DFT results

## Tl2SCl4Br2 (space group I4/mmm, #139)
HSE results
C33: 21.14 GPa
C44: 7.46 GPa
polycrystalline Poisson's ratio ν (Hill average): 0.289
polycrystalline longitudinal elastic wave velocity v_l: 2.163 km/s
v_t (polycrystal): 1.178 km/s
elastic Debye temperature θ_D: 127.8 K

## Ga2Al4N3As3 (space group Cm, #8), uniaxially strained by -2% along [010]
r²SCAN results
calculated energy gap: 0.00 eV

## γ-TeO2
HSE results
strong-absorption onset (α = 10 μm⁻¹): 4.692 eV
reflectivity at 589 nm: 11.66 %
n(589 nm): 2.037
Im(ñ) at 589 nm: 0.000
n(193 nm): 2.152
Im(ñ) at 193 nm: 0.956
observed: TeO2 (phase not stated): refractive index = 2.279 (linear index)

## InAl6P2As5 (space group Imm2)
SG4 results
remark: doubtful: it includes the strain energy of another functional's geometry
formation enthalpy: -0.35 eV/atom

## chalcopyrite AgAlS2
HSE results
calculated energy gap: 3.18 eV
observed: band gap = 3.13 eV (chalcopyrite)

## CoNi4Si10 (space group C2/m), -3% uniaxial strain along [001]
r²SCAN+rVV10 results
near-Fermi-level density of states (DOS, window half-width ≈ 0.4 eV): 0.199 states/eV per atom

## Sr2Ca2Sb2S (space group I4/mmm, #139), shear strain of +4.5% between the [001] and [110] directions
PET-OMAD-S (machine-learned potential) results
elastic strain energy: 3.916 meV atom⁻¹
shear stress τ: 0.858 GPa

## CaSnS2 (space group P4/mmm, #123)
GGA-PBEsol results
remark: without LO-TO splitting
top zone-centre optical mode: 229 cm^-1

## zinc blende InP, shear strain of +6.75% between the [001] and [110] directions
GLLB-SC results
directional harmonic mean hole mass ⟨1/m_h*⟩⁻¹: 0.188 m_e
observed: unstrained InP (F-43m): hole mass = 0.6 m_e (298 K, density-of-states)

## C3H5NTe2 (space group P-1, #2), using the C3H5NSe2 cell parameters
r²SCAN+D3(BJ) results
lowest q = 0 optical phonon frequency ν_opt (minus sign if imaginary): 43.65 cm^-1

## AlZn2SbO6 (space group R3, #146), using the ScZn2SbO6 cell parameters
optB88-vdW results
calculated lowest direct band-gap energy E_dir: 0.991 eV

## HgGa2Te2Se2 (space group P1, #1)
HSE results
remark: doubtful: it includes the strain energy of another functional's geometry
formation enthalpy: -0.50 eV/atom

## K2CdTiO4 (space group I-4, #82), shear strain of +1.12% between the [001] and [110] directions
mBEEF results
remark: doubtful
directional harmonic mean hole mass ⟨1/m_h*⟩⁻¹: 6.202 m_e

## NaGaW2O8 (space group P-3m1, #164)
HSE results
calculated lowest direct band-gap energy E_dir: 6.246 eV
median energy of optical excitations: 10.21 eV

## TiRuCoCu (space group Pmmm, #47)
GGA-PBEsol results
near-Fermi-level density of states (DOS, window half-width ≈ 0.2 eV): 0.857 states/eV per atom
average band velocity magnitude at E_F: 3.025 10⁵ m/s
spin polarization around the Fermi energy: -33.36 %
maximum spin magnetic moment on a single atom: 1.048 μB
MAE (positive for easy axis): 0.001 meV atom⁻¹
volumetric magnetocrystalline anisotropy K_mc (positive for easy axis, negative for easy plane): 0.018 MJ/m³

## Rb4In4Po3Te (space group Cm, #8)
r²SCAN results
lattice parameter a: 9.240 Å
b: 11.07 Å
lattice parameter c: 10.03 Å
theoretical density: 5.176 g/cm^3
mean nearest-neighbor separation: 3.239 Å
β angle of the conventional unit cell: 103.4 °

## Pd4CoIr7 (space group C2, #5)
rev-vdW-DF2 results
calculated energy gap: 0.00 eV

## KRhGeS4 (space group Imma, #74)
HSE results
remark: doubtful
directional harmonic mean hole mass ⟨1/m_h*⟩⁻¹: 1.484 m_e

## BaFe4O7 (space group P6_3/m, #176), uniaxially strained by +2.25% along [1-100]
HSE12 results
remark: not the ground state
maximum spin magnetic moment on a single atom: 4.250 μB

## Ga6Al2Se5S3 (space group P3m1, #156), under 1 GPa
HSE06+D3 results
calculated energy gap: 1.73 eV

## Pd2CuSn (space group Fm-3m, #225)
r²SCAN+rVV10 results
formation enthalpy: -0.41 eV/atom

## Kr (space group P6_3/mmc, #194)
rVV10 results
G_VRH: 2.69 GPa
E_Hill: 6.92 GPa
energy relative to the face-centred cubic (fcc) structure: -0.02 meV atom⁻¹
polycrystalline Poisson's ratio ν (Hill average): 0.285

## SbInO3 (space group Cm)
DSH results
calculated energy gap: 5.22 eV

## In3Ga4Sb3As4 (space group R3m), at 3 GPa
r²SCAN results
lattice parameter a: 4.213 Å
lattice parameter c: 72.59 Å
theoretical density: 5.751 g/cm^3
mean nearest-neighbor separation: 2.531 Å
shortest In–neighbor distance in the first coordination shell: 2.589 Å
first-shell In bond distance (max.): 2.793 Å